DFT results

PBE run on TiCoSi in P-62m, -3.6% biaxial strain in the (11-20) plane, other dimensions held finished: mean nearest-neighbor separation = 2.348 Å, shortest bond length from Ti to its first coordination sphere = 2.491 Å, d_max from Ti to its first coordination shell = 3.090 Å
r2SCAN run on ordered PbS₀.₅Se₀.₅ in C2/m, +3% biaxial strain in the (001) plane, other dimensions held finished: mean nearest-neighbor separation = 3.051 Å, shortest bond length from S to its first coordination sphere = 3.034 Å, d_max from S to its first coordination shell = 3.096 Å
r2SCAN run on Si₈C₅Ge₃ in Cm, +2.4% uniaxial strain along [001], other dimensions held finished: mean nearest-neighbor separation = 1.999 Å, shortest bond length from Ge to its first coordination sphere = 2.266 Å, d_max from Ge to its first coordination shell = 2.366 Å
r2SCAN run on Al₃Te₄ in Fd-3m, on the lattice of Ga3Te4 finished: mean nearest-neighbor separation = 2.731 Å, mean radius of the first coordination shell around the aluminum site = 2.810 Å
PBE run on TiCoGe in P-62m, +2.4% biaxial strain in the (11-20) plane, other dimensions held finished: mean nearest-neighbor separation = 2.499 Å, shortest bond length from Co to its first coordination sphere = 2.408 Å, d_max from Co to its first coordination shell = 3.066 Å
PBE+D3(BJ) run on VSn2Se6 in P-3m1, +3.38% shear strain between [1-100] and [0001] finished: mean nearest-neighbor separation = 2.650 Å, shortest bond length from Se to its first coordination sphere = 2.555 Å, d_max from Se to its first coordination shell = 2.715 Å
r2SCAN run on silver orthovanadate in P-1, +3% biaxial strain in the (001) plane, other dimensions held finished: mean nearest-neighbor separation = 1.910 Å, shortest bond length from Ag to its first coordination sphere = 2.166 Å, d_max from Ag to its first coordination shell = 2.569 Å
PBEsol run on PdSiC in F-43m, on the lattice of NiSiC finished: mean nearest-neighbor separation = 2.166 Å, average distance from the Pd site to its 8 nearest neighbors = 2.166 Å
PBE run on MoSTe, isolated sheet, +1% biaxial strain in its plane finished: mean nearest-neighbor separation = 2.540 Å, separation of the outermost nuclei along the surface normal = 3.353 Å, shortest bond length from Mo to its first coordination sphere = 2.447 Å, d_max from Mo to its first coordination shell = 2.726 Å
PBE run on Na2NiCoAs2 in P-4m2, -2.25% biaxial strain in the (110) plane, other dimensions held finished: mean nearest-neighbor separation = 2.555 Å, shortest bond length from Ni to its first coordination sphere = 2.369 Å, d_max from Ni to its first coordination shell = 2.369 Å
rev-vdW-DF2 run on tetragonal BFO, +4.5% biaxial strain in the (001) plane, other dimensions held finished: mean nearest-neighbor separation = 2.018 Å, shortest bond length from Fe to its first coordination sphere = 1.830 Å, d_max from Fe to its first coordination shell = 2.044 Å
PBE run on InGa3N4 in P3m1, -2.4% uniaxial strain along [0001], other dimensions held finished: mean nearest-neighbor separation = 1.963 Å, shortest bond length from Ga to its first coordination sphere = 1.922 Å, d_max from Ga to its first coordination shell = 1.997 Å